When hexagonal TiMoS$_{2}$Te$_{2}$ (space group P-6m2, #187) (+1.5% biaxial strain in the (0001) plane, other dimensions held) is calculated with rev-vdW-DF2, the near-Fermi-level density of states (DOS, window half-width ≈ 0.2 eV) is 0.701 states/eV per atom, the E(ε) − E(0) is 3.461 meV/atom and the half-trace of the in-plane stress tensor (compression negative) is 1.632 GPa. We ran GGA-PBE on cubic V$_{6}$GeSi (space group Pm-3, #200) and found that its near-Fermi-level density of states (DOS, window half-width ≈ 0.2 eV) is 1.401 states/eV per atom. We ran LDA on BiRuO3 (space group R3c) (+0.8% biaxial strain in the (0001) plane) and found that its near-Fermi-level density of states (DOS, window half-width ≈ 0.2 eV) is 0.625 states/eV per atom, its E(ε) − E(0) is 1.980 meV/atom and its half-trace of the in-plane stress tensor (compression negative) is 3.259 GPa. When hexagonal TiTaSe$_{4}$ (space group P-6m2, #187) is calculated with r²SCAN, the near-Fermi-level density of states (DOS, window half-width ≈ 0.2 eV) is 0.510 states/eV per atom. When TaN (space group P-62m) (-1% biaxial strain in the (0001) plane) is calculated with GGA-PBEsol, the near-Fermi-level density of states (DOS, window half-width ≈ 0.2 eV) is 0.095 states/eV per atom, the E(ε) − E(0) is 5.353 meV/atom and the half-trace of the in-plane stress tensor (compression negative) is -7.169 GPa. We ran GGA-PBEsol on fcc K and found that its near-Fermi-level density of states (DOS, window half-width ≈ 0.2 eV) is 0.646 states/eV per atom, its mean magnitude of the group velocity on the Fermi surface is 9.000 10⁵ m/s, its free-carrier plasma energy averaged over all directions is 4.789 eV and its orientation-averaged ρλ product is 19.69 10⁻¹⁶ Ω m². Experimentally, K (Im-3m) has a plasma energy of 3.84 eV (300 K, extrapolated from infrared, Drude fit from infrared). When monoclinic SnIn (space group C2/m, #12) (on the lattice of AgIn) is calculated with GGA-PBEsol, the near-Fermi-level density of states (DOS, window half-width ≈ 0.2 eV) is 0.450 states/eV per atom. When MoN (space group P63/mmc) (+1.6% biaxial strain in the (0001) plane) is calculated with r²SCAN, the near-Fermi-level density of states (DOS, window half-width ≈ 0.2 eV) is 0.386 states/eV per atom. We ran LDA (VWN) on monoclinic Li$_{4}$Mg (space group C2/m, #12) and found that its near-Fermi-level density of states (DOS, window half-width ≈ 0.2 eV) is 0.507 states/eV per atom. We ran GGA-PBEsol on orthorhombic TiNb (space group Cmmm, #65) and found that its near-Fermi-level density of states (DOS, window half-width ≈ 0.2 eV) is 1.654 states/eV per atom, its mean magnitude of the group velocity on the Fermi surface is 3.716 10⁵ m/s, its G$_{Hill}$ is 37.21 GPa, its E$_{VRH}$ is 103.0 GPa, its isotropic Poisson ratio (VRH) is 0.384 and its aggregate compressional wave velocity V$_{P}$ is 5.345 km/s. Measurements on Ti0.5Nb0.5 (alloy, β, Im-3m) find a Young's modulus of 85 GPa (polycrystal, annealed 800 °C, water quenched). We ran LDA on HfTaSe4 (space group C2/m) (-1% biaxial strain in the (001) plane) and found that its near-Fermi-level density of states (DOS, window half-width ≈ 0.2 eV) is 0.355 states/eV per atom. When orthorhombic ZrTiSi$_{2}$ (space group Cmmm, #65) is calculated with LAK, the near-Fermi-level density of states (DOS, window half-width ≈ 0.2 eV) is 0.544 states/eV per atom. We ran vdW-DF on tetragonal Pt$_{2}$LaZn (space group P4/mmm, #123) and found that its near-Fermi-level density of states (DOS, window half-width ≈ 0.2 eV) is 0.402 states/eV per atom and its mean magnitude of the group velocity on the Fermi surface is 6.390 10⁵ m/s. When BiSbSe3 (space group R3m) (at 8 GPa) is calculated with r²SCAN, the near-Fermi-level density of states (DOS, window half-width ≈ 0.2 eV) is 0.114 states/eV per atom. We ran PW91 on MnRh3B2C2 (space group P-6m2) and found that its near-Fermi-level density of states (DOS, window half-width ≈ 0.2 eV) is 0.293 states/eV per atom. When CoAg (space group P3m1) (-1% biaxial strain in the (0001) plane) is calculated with LDA, the near-Fermi-level density of states (DOS, window half-width ≈ 0.2 eV) is 0.612 states/eV per atom, the mean magnitude of the group velocity on the Fermi surface is 4.564 10⁵ m/s, the spin polarisation of the electronic states near the Fermi level is -47.48 % and the highest spin magnetic moment among all atomic sites is 1.632 μ_B.